Simulation summary

monoclinic Si4Ge7C5 in Pm, no. 6 / HSE06 / DOS within ~0.4 eV of E_F 0.160 states/eV per atom
trigonal NbW3S5Te3 in P3m1, no. 156, -1.5% (0001) biaxial strain / HSE06+D3(BJ) / DOS within ~0.4 eV of E_F 0.242 states/eV per atom
VWB4 in Pmma / rVV10+SOC / DOS within ~0.4 eV of E_F 0.462 states/eV per atom
trigonal Al3SbAs2 in P-3m1, no. 164, ordering with P-3m1 symmetry, 33% of pairs unlike / LDA / DOS within ~0.4 eV of E_F 0.323 states/eV per atom
MnAl6 in Cmcm, -2.25% uniaxial strain along [001], other dimensions held / HSE06 / DOS within ~0.4 eV of E_F 0.213 states/eV per atom / total energy per atom referenced to zero strain 4.740 meV/atom / tension-positive uniaxial stress -4.726 GPa
monoclinic Cr2TiNbN4 in P2/m, no. 10, parallel magnetic moments / LDA / DOS within ~0.4 eV of E_F 0.528 states/eV per atom / spin polarization P close to the Fermi level 2.73 % / maximum atom-resolved spin moment 1.852 μ_B
trigonal Co6NiTi2Si2 in P3m1, no. 156 / mBEEF / DOS within ~0.4 eV of E_F 0.848 states/eV per atom
orthorhombic V6WPd in Fmmm, no. 69 / r²SCAN+rVV10 / DOS within ~0.4 eV of E_F 0.869 states/eV per atom
orthorhombic Ba2SrCu3In9 in Fmm2, no. 42, in the Ba2SrAu3In9 lattice / HSE06 / DOS within ~0.4 eV of E_F 0.388 states/eV per atom
FeCdIn5 in Ama2 / r²SCAN / DOS within ~0.4 eV of E_F 0.512 states/eV per atom / spin polarization P close to the Fermi level -22.46 % / maximum atom-resolved spin moment 2.833 μ_B
orthorhombic Si2CGe in Cmm2, no. 35, uniaxially strained by +1% along [001] / PBEsol / DOS within ~0.4 eV of E_F 0.082 states/eV per atom / total energy per atom referenced to zero strain 0.605 meV/atom / tension-positive uniaxial stress 1.473 GPa
Ta4Ru2NiAl9 in P4mm, -4.5% biaxial strain in the (001) plane, other dimensions held / r²SCAN+SOC / DOS within ~0.4 eV of E_F 0.574 states/eV per atom / total energy per atom referenced to zero strain 79.74 meV/atom / average in-plane normal stress (+ tensile, − compressive) -21.07 GPa
triclinic C8H24Cl2AuN4O8 in P-1, no. 2 / HSE06+D3(BJ) / DOS within ~0.4 eV of E_F 0.060 states/eV per atom
trigonal ZrSnPt3Se10 in P3m1, no. 156, -0.8% (0001) biaxial strain / rVV10 / DOS within ~0.4 eV of E_F 0.213 states/eV per atom / total energy per atom referenced to zero strain 1.344 meV/atom / average in-plane normal stress (+ tensile, − compressive) -1.133 GPa
orthorhombic Ba7Y3O2 in Cmmm, no. 65, in the Ba7In3O2 lattice / HSE06 / DOS within ~0.4 eV of E_F 1.138 states/eV per atom
Ag2CdPbSSe3 in Amm2 / r²SCAN / DOS within ~0.4 eV of E_F 0.454 states/eV per atom
tetragonal LiZrPdAl in P4/nmm, no. 129 / PBEsol / DOS within ~0.4 eV of E_F 0.380 states/eV per atom / relative energy vs. F-43m ordering 176.3 meV/atom
orthorhombic MgHf4TiNi6 in Imm2, no. 44, +1% biaxial strain parallel to (001), zero out-of-plane strain / vdW-DF2 / DOS within ~0.4 eV of E_F 0.820 states/eV per atom
trüstedtite (Ni3Se4) / optPBE-vdW / DOS within ~0.4 eV of E_F 0.683 states/eV per atom
monoclinic MnAu8Cu2 in C2/m, no. 12, -0.75% (100) biaxial strain / HSEsol / DOS within ~0.4 eV of E_F 0.236 states/eV per atom / spin polarization P close to the Fermi level -2.92 % / maximum atom-resolved spin moment 4.484 μ_B
trigonal TiNb3S4Se4 in P3m1, no. 156, at 3 GPa / rVV10 / DOS within ~0.4 eV of E_F 0.596 states/eV per atom / spin polarization P close to the Fermi level -3.64 % / maximum atom-resolved spin moment 0.278 μ_B
hexagonal WV3S4Te4 in P-6m2, no. 187 / r²SCAN+rVV10 / DOS within ~0.4 eV of E_F 0.356 states/eV per atom / spin polarization P close to the Fermi level -14.63 % / maximum atom-resolved spin moment 1.252 μ_B
rhombohedral Y6OsO12 in R-3, no. 148 / r²SCAN / DOS within ~0.4 eV of E_F 0.192 states/eV per atom / spin polarization P close to the Fermi level 99.88 % / maximum atom-resolved spin moment 1.479 μ_B
orthorhombic HfPd in Pmma, no. 51 / r²SCAN / DOS within ~0.4 eV of E_F 0.769 states/eV per atom
tetragonal Pd2B in I4/mcm, no. 140 / PBEsol+SOC / DOS within ~0.4 eV of E_F 0.395 states/eV per atom
orthorhombic AlB5N3Sb3 in Amm2, no. 38 / OFR2 (remark: doubtful) / DOS within ~0.4 eV of E_F 0.243 states/eV per atom
Be12V in I4/mmm / LDA / DOS within ~0.4 eV of E_F 0.241 states/eV per atom / spin polarization P close to the Fermi level -0.05 % / maximum atom-resolved spin moment 0.167 μ_B
hexagonal BaCo4O7 in P63/m, no. 176 / PBEsol (remark: not the ground state) / DOS within ~0.4 eV of E_F 0.716 states/eV per atom / spin polarization P close to the Fermi level -6.40 % / maximum atom-resolved spin moment 2.070 μ_B
triclinic Ag4TeSe2 in P1, no. 1 / PBEsol / DOS within ~0.4 eV of E_F 0.177 states/eV per atom
tetragonal MgZrIrRh in P-42m, no. 111 / MS-PBEl / DOS within ~0.4 eV of E_F 0.317 states/eV per atom
TiSn3S7Te in P3m1, +2.4% uniaxial strain along [11-20], other dimensions held / MS0 (remark: doubtful: the average over energy may be far from the value at the Fermi level itself, and can even change the other way) / DOS within ~0.4 eV of E_F 0.269 states/eV per atom
cubic Ta3NbFe4Co4Ga4 in P-43m, no. 215, at 4 GPa / PBEsol / DOS within ~0.4 eV of E_F 0.614 states/eV per atom / spin polarization P close to the Fermi level 49.61 % / maximum atom-resolved spin moment 0.562 μ_B